Relaxed structures from a DFT study of the gas-phase reaction Mo(CO)5 + Si(NH2)(OSiH3)3 → MoH(NHSi(OSiH3)3)(CO)5; second reactant: a molecular model of an amino group on oxide, surface modeled: silicon oxynitride

They can include metastable forms and fragments. Learned potentials proposed many of the starting structures.

A free molecule (5 C, 11 H, 1 Mo, 1 N, 8 O and 4 Si atoms, singlet), relaxed in ωB97X-D3(BJ):
30
pbc="F F F"
Mo 0.434 1.936 -1.386
C -1.471 1.713 -2.233
O -2.527 1.593 -2.626
C 1.167 0.059 -1.926
O 1.603 -0.935 -2.255
C 0.947 2.372 -3.253
O 1.238 2.617 -4.34
C 2.144 2.004 -0.153
O 3.061 2.08 0.506
C -0.318 3.747 -0.694
O -0.727 4.733 -0.308
H 1.527 3.141 -1.943
N -0.553 1.022 0.274
H -1.388 1.458 0.637
Si -0.137 -0.416 1.018
O -0.674 -1.76 0.217
Si -1.905 -1.892 -0.859
H -3.081 -1.091 -0.429
H -1.479 -1.411 -2.2
H -2.287 -3.321 -0.957
O 1.492 -0.579 1.051
Si 2.482 -1.864 1.315
H 1.952 -2.711 2.415
H 3.817 -1.334 1.689
H 2.607 -2.68 0.081
O -0.743 -0.533 2.532
Si -1.596 -1.722 3.279
H -0.78 -2.955 3.414
H -1.977 -1.231 4.626
H -2.827 -2.041 2.508
